Calculated properties

| Formula | Space group | Functional | Rb₂In₂PbSn–K₂In₂PbSn mixing energy (P4mm endmembers as reference) [meV atom⁻¹] |
|---|---|---|---|
| KRb₃In₄Pb₂Sn₂ | I4mm | HSE06 hybrid DFT | 1.045 |